Calculated properties

crystal; space group; theory; remark; net spin moment [μ_B/atom]
CsVF3; P63/mmc, hexagonal; HSE06 hybrid DFT; -; 0.00
HfNb2O7; C2/c, monoclinic; r2SCAN meta-GGA; -; 0.00
TaMoFe4GaGe; P4/mmm, tetragonal; r2SCAN meta-GGA; -; 0.00
YInTiO5; P4/mmm, tetragonal; r2SCAN meta-GGA; -; 0.00
BaOs2O6; P-31m; HSE06 hybrid DFT; -; 0.00
BaPdAl2O5; I212121, orthorhombic; r2SCAN meta-GGA; -; 0.00
Mo3Si; I4/mcm; r2SCAN meta-GGA; -; 0.00
CaCo2AlSi2; Cmcm, orthorhombic; r2SCAN meta-GGA; -; 0.00
Ni2Pd11Sn3; P4/mmm; GGA-PBEsol; the magnetic order is undecided; 0.00
Sr2AgHgSnSb; P3m1, trigonal; r2SCAN+rVV10; -; 0.00
Sc3ZrN; P4/nmm; r2SCAN meta-GGA; the magnetic order is undecided; 0.08
NaFeCr4S8; Cm, monoclinic; r2SCAN meta-GGA; -; 0.50
Ba3HfO5; P21/m, monoclinic; r2SCAN meta-GGA; -; 0.00
VMn2Bi3; R-3c, rhombohedral; r2SCAN+rVV10; the magnetic order is undecided; 1.70
BaLaFeMoO6; P21/m, monoclinic; r2SCAN+U; -; 0.00
Hf3S5; P21, monoclinic; r2SCAN+rVV10; -; 0.00